First-principles data

## m-ZrO2, zirconium interstitial (Zr_i), charge 0
r2SCAN meta-GGA results
QTAIM charge of a single Zr atom 0.0 Å away from the defect centre: 1.55 e
QTAIM charge of a single O atom 2.1 Å away from the defect centre: -1.34 e
mean Bader charge per atom for 2 O atoms lying 2.2 Å from the defect center: -1.37 e
Bader charge of one O atom 2.3 Å from the defect center (lower value of the 2 types at that distance): -1.39 e
q_Bader(O) for one atom 2.3 Å from the defect center (higher of 2 distinct values at this distance): -1.33 e
mean Bader charge per atom for 2 O atoms lying 2.4 Å from the defect center: -1.36 e